| compound | space group | case | method | theoretical minimum vertical band gap [eV] |
|---|---|---|---|---|
| Hf2ZrTiO8 | R3m | at 2 GPa | DFT-PBE | 2.024 |